Calculated properties

PET-OMat-S (machine-learned potential) run on Al₂NP (P3m1), at p = 5 GPa finished: lowest optical phonon at the zone centre (negative if imaginary) = 152.7 cm⁻¹
PET-OMat-S (machine-learned potential) run on MoGe (P213), on the lattice of RuGe finished: lowest optical phonon at the zone centre (negative if imaginary) = 120.6 cm⁻¹
PET-OMat-S (machine-learned potential) run on MgB₂H₈, two-dimensional crystal finished: lowest optical phonon at the zone centre (negative if imaginary) = -410.2 cm⁻¹
PET-OMat-S (machine-learned potential) run on HfNbO4 (Pmn21) finished: lowest optical phonon at the zone centre (negative if imaginary) = 71.61 cm⁻¹
PET-OMat-S (machine-learned potential) run on Pb₂ZrFeO₆ (Fm-3m) finished: lowest optical phonon at the zone centre (negative if imaginary) = -135.5 cm⁻¹
PET-MAD-S 1.6 (machine-learned potential) run on rock-salt scandium bismuthide (Fm-3m), under uniaxial strain of +0.5% in the [111] direction finished: lowest optical phonon at the zone centre (negative if imaginary) = 179.2 cm⁻¹
DFT (PBEsol) run on L12-ordered PdFe₃ finished: lowest optical phonon at the zone centre (negative if imaginary) = 148.3 cm⁻¹
PBEsol+D3(BJ) run on cinnabar (mercuric sulfide) (P3₂21), (10-10) in-plane biaxial strain of -0.75% finished: lowest optical phonon at the zone centre (negative if imaginary) = 50.52 cm⁻¹
PET-MAD-S 1.6+D3(BJ) (machine-learned potential) run on 1T-hafnium disulphide, (0001) in-plane biaxial strain of -3% finished: lowest optical phonon at the zone centre (negative if imaginary) = 170.6 cm⁻¹
MEAM (force field) run on PtCu (P4/mmm), at p = 6 GPa finished: lowest optical phonon at the zone centre (negative if imaginary) = 164.1 cm⁻¹
DFT (PBEsol) run on SnSSe, two-dimensional crystal, in-plane ε_xx = ε_yy = +2.4% finished: lowest optical phonon at the zone centre (negative if imaginary) = 131.5 cm⁻¹
DFT (PBEsol) run on cubic perovskite BaMoO₃ (Pm-3m) finished: lowest optical phonon at the zone centre (negative if imaginary) = 138.7 cm⁻¹
PET-MAD-S 1.6 (machine-learned potential) run on NiAs-type titanium arsenide finished: lowest optical phonon at the zone centre (negative if imaginary) = 186.8 cm⁻¹
GFN1-xTB (tight binding) run on BN (boron nitride), two-dimensional crystal, in-plane ε_xx = ε_yy = +0.8% finished: lowest optical phonon at the zone centre (negative if imaginary) = 702.2 cm⁻¹
PW91 run on ScAlO₃ (scandium aluminate) (R3c) finished: lowest optical phonon at the zone centre (negative if imaginary) = 231.1 cm⁻¹
PET-OMat-S (machine-learned potential) run on Zr2FeCu3 (R-3m) finished: lowest optical phonon at the zone centre (negative if imaginary) = 88.00 cm⁻¹